Simulation summary

Cs2NaFeF6 [Fm-3m], at 300 K
functional: r2SCAN+U
frequency below which heat is carried (50%): 43 cm-1
frequency below which heat is carried (90%): 90 cm-1

SrGa$_{2}$O$_{4}$ [P2$_{1}$/c, No. 14], at a temperature of 600 K
functional: r2SCAN
frequency below which heat is carried (50%): 39 cm-1
frequency below which heat is carried (90%): 220 cm-1

K$_{3}$Au$_{3}$As$_{2}$ [R$\bar{3}$m, No. 166], at a temperature of 300 K
functional: r2SCAN+rVV10
frequency below which heat is carried (50%): 22 cm-1
frequency below which heat is carried (90%): 76 cm-1

AgCu$_{2}$NbSe$_{4}$ [P$\bar{4}$2m, No. 111], at a temperature of 600 K
functional: r2SCAN+rVV10
frequency below which heat is carried (50%): 26 cm-1
frequency below which heat is carried (90%): 58 cm-1

tetragonal Nb$_{5}$Ge$_{3}$, at a temperature of 600 K
functional: r2SCAN
frequency below which heat is carried (50%): 91 cm-1
frequency below which heat is carried (90%): 199 cm-1

MgTiIrGa [F$\bar{4}$3m, No. 216], at a temperature of 600 K
functional: r2SCAN
frequency below which heat is carried (50%): 73 cm-1
frequency below which heat is carried (90%): 144 cm-1

TiMnIrGe [F-43m], at 600 K
functional: r2SCAN
frequency below which heat is carried (50%): 88 cm-1
frequency below which heat is carried (90%): 223 cm-1

Bi2W2O9 [Pbcn], at 300 K
functional: r2SCAN
frequency below which heat is carried (50%): 85 cm-1
frequency below which heat is carried (90%): 394 cm-1

MgSnN$_{2}$ [Pna2$_{1}$, No. 33], at a temperature of 300 K
functional: r2SCAN
frequency below which heat is carried (50%): 64 cm-1
frequency below which heat is carried (90%): 132 cm-1

6H-BaRuO3 [P63/mmc], at 300 K
functional: r2SCAN
frequency below which heat is carried (50%): 58 cm-1
frequency below which heat is carried (90%): 197 cm-1

Ba$_{2}$SiS$_{4}$ [P2$_{1}$/m, No. 11], at a temperature of 600 K
functional: r2SCAN+rVV10
frequency below which heat is carried (50%): 33 cm-1
frequency below which heat is carried (90%): 140 cm-1

MnSeS [R3m, No. 160], at a temperature of 600 K
functional: r2SCAN+rVV10
frequency below which heat is carried (50%): 73 cm-1
frequency below which heat is carried (90%): 125 cm-1